Calculations on H-atom loss on electron ionization of gaseous NSi$_2$H$_6$ (products: SiH$_3$NSiH$_2$⁺ + H + 2 e⁻) (parent molecule: disilylaminyl radical) with r2SCAN-D4//ωB97X-D3(BJ) (remark: not checked against measurements) yield a thermochemical threshold energy at 0 K of 10.54 eV.
With B2GP-PLYP-D3(BJ)//ωB97X-D3(BJ), we obtain for the gas-phase dissociative ionization e⁻ + LaCl3(AsH3) → LaCl3 + AsH3⁺ + 2 e⁻ (remark: not checked against measurements) a thermochemical threshold energy at 0 K of 10.40 eV.
With CCSD(T)//ωB97X-D3(BJ), we obtain for the NbBr + Br⁻ channel of DEA to gaseous NbBr$_2$ (remark: not checked against measurements) a thermochemical threshold energy at 0 K of 1.18 eV.
With ωB97M-V//ωB97X-D3(BJ), we obtain for the gas-phase dissociative ionization e⁻ + HfCp2(OH)2 → HfCp(OH)2⁺ + Cp + 2 e⁻ (remark: not checked against measurements) a thermochemical threshold energy at 0 K of 9.55 eV.
With PBE0-D3(BJ)//ωB97X-D3(BJ), we obtain for the gas-phase ion-pair formation e⁻ + SiOBr → SiO⁺ + Br⁻ + e⁻ (remark: not checked against measurements) a thermochemical threshold energy at 0 K of 9.60 eV.
With B2GP-PLYP-D3(BJ)//ωB97X-D3(BJ), we obtain for the gas-phase dissociative ionization e⁻ + AlMeBr2 → AlMeBr + Br⁺ + 2 e⁻ (remark: not checked against measurements) a thermochemical threshold energy at 0 K of 16.00 eV.
With CCSD(T)//ωB97X-D3(BJ), we obtain for dissociative electron ionisation of an isolated C$_2$F$_5$Br molecule giving neutral CF$_3$CFBr, F⁺ and 2 outgoing electrons (parent molecule: bromopentafluoroethane) a thermochemical threshold energy at 0 K of 22.26 eV.
Calculations on the gas-phase dissociative ionization e⁻ + ZrF3(NMe2) → ZrF3⁺ + NMe2 + 2 e⁻ with ωB97M-V//ωB97X-D3(BJ) (remark: not checked against measurements) yield a thermochemical threshold energy at 0 K of 11.73 eV.